When O at the Σ5 (001) twist boundary in body-centred cubic Mo (one impurity atom per 0.99 nm²) is calculated with DFT (r2SCAN) (remark: not checked against measurements), the free-surface segregation energy from an interstitial site in bulk Mo (negative if bound) (solute left where the cleavage finds it) is -3.72 eV.